First-principles data

PBEsol on r2SCAN geometries predicts that slip by 1/6[11-2] on (111) in Be1 Se1 (space group F-43m, cubic) (in the glide set) (remark: not checked against measurements) has an unstable SFE with out-of-plane relaxation only of 1059 mJ/m² and a generalised stacking fault energy at complete slip, with relaxation restricted to the normal direction of 26.7 mJ/m². DFT (r2SCAN) gives an O atom (bonded to 2 In, 1 Ga and 1 Zn; 3.52 Å from the defect) at interstitial H (charge -1; as H on metal; nearest metals In at 1.8 Å, Zn at 2.1 Å, In at 2.8 Å, Ga at 3.1 Å and Zn at 3.3 Å) in InGaZnO4 quenched into the amorphous state at 270 K ps⁻¹ (remark: not checked against measurements; a learned potential made the glass; usually not the lowest form at this charge; includes a lasting rearrangement of the glass; without the cell's charged background, about 0.2 eV higher per unit of positive charge; with the core hole its sign may differ) an initial-state ΔBE(O 1s) vs. the O mean in the defect-free film of 0.18 eV and an initial-state O 1s core-level binding energy shift relative to the same atom in the defect-free structure of -0.02 eV.